formula & system & functional & remark & sum of Si atomic spin populations [electrons] & sum of Zn atomic spin populations [electrons] \\
\hline
c-silicon & Zn$_{Si}$-Zn$_{Si}$ complex, charge +1, spin 1/2, about C2h symmetry & HSE06 & probably depends on the cell's size; sensitive to the k-mesh & 0.89 & 0.11 \\